Q: What does r2SCAN+rVV10 give for trigonal InSiHS (space group P3̄m1, #164)?
A: The electron density-of-states effective mass is 0.50 m_0, the m*_e along the lightest axis is 0.26 m_0, the electron effective mass in the heaviest direction is 40.04 m_0, the energy separation to the next conduction band at the CBM is 0.46 eV, the hole DOS mass is 1.61 m_0 and the hole effective mass in the lightest direction is 0.34 m_0.

Q: What does r2SCAN give for trigonal Mg₂Ti₂C (space group P3̄m1, #164)?
A: The volume per atom is 16.7 Å³/atom.

Q: What does a fit to the RPA's screening (on r2SCAN's bands) give for tetragonal MgAl₂Te₄ (space group I4̄2m, #121)?
A: The inverse screening length is 1.13 Å⁻¹.

Task: estimate the PBEsol, Reuss's bound at 300 K result for cubic LaTh₃ (space group Pm3̄m, #221).
Answer: B_R (300 K, PBEsol) 47.9 GPa